KP4N7 (Pnma), C substituting for N by the study of a defect (r2SCAN, along one configuration coordinate) → Huang–Rhys parameter S of the defect center 8.3
AlBe2CuS4 (Pc), Ni substituting for Cu by the study of a defect (r2SCAN, along one configuration coordinate) → Huang–Rhys parameter S of the defect center 5.4, width of the acceptor-related luminescence band at room temperature 0.31 eV
GaCd2AgS4 (Pmn2_1), P substituting for S by the study of a defect (r2SCAN, along one configuration coordinate) → Huang–Rhys parameter S of the defect center 9.6, width of the acceptor-related luminescence band at room temperature 0.29 eV